Computed values

Q: What does r2SCAN molecular dynamics give for the recoil ejection of HF from the surface of α-cristobalite SiO2(101) pre-covered with 4.9 F/nm² and then loaded with 4.9 HF/nm² (1.106 eV recoil of HF as a whole along the outward surface normal, no covalent bonds to the surface, F 1.21 Å below the highest atom, 1.63 nm² cell, 0 K, single trajectory) (remark: may be off, as the trajectory didn't conserve energy well)?
A: The force on HF at 16.3 fs (positive back toward the surface) is 0.16 eV/Å, the force on HF at 32.8 fs (positive back toward the surface) is 0.24 eV/Å, the force on HF at 49.3 fs (positive back toward the surface) is 0.39 eV/Å, the force on HF at 68.8 fs (positive back toward the surface) is 0.39 eV/Å, the force on HF at 92.8 fs (positive back toward the surface) is 0.29 eV/Å and the force on HF at 119.8 fs (positive back toward the surface) is 0.20 eV/Å.